DFT results

Calculations on the complex formed by N in an interstitial position and a substitutional Ge atom (N<sub>i</sub>–Ge<sub>Si</sub>) in Si-I (charge 0, spin 1/2, about Cs symmetry, nucleus: Si with 4 Si at 2.37 to 2.46 Å, 3.31 Å from the atom with the most spin) with DD-PBE0 on HSE06 geometries (remark: the isotropic part lacks core polarization) yield an isotropic part of the ²⁹Si hyperfine tensor of -83.0 MHz and an anisotropic HF interaction constant b for ²⁹Si (defined by A∥ = a + 2b) of 2.92 MHz.
With DD-PBE0 on HSE06 geometries, we obtain for the complex formed by H in an interstitial position and Mg at the Si position (H<sub>i</sub>–Mg<sub>Si</sub>) in 4H-SiC (4H polytype, charge 0, spin 1/2, on the quasi-cubic site of Si, about C1 symmetry, nucleus: Si with 4 C at 1.85 to 1.89 Å, 1.85 Å from the atom with the most spin, the lower in isotropic coupling's size of 2 such) (remark: the isotropic part lacks core polarization) an isotropic part of the ²⁹Si hyperfine tensor of 21.7 MHz and an anisotropic HF interaction constant b for ²⁹Si (defined by A∥ = a + 2b) of -0.22 MHz.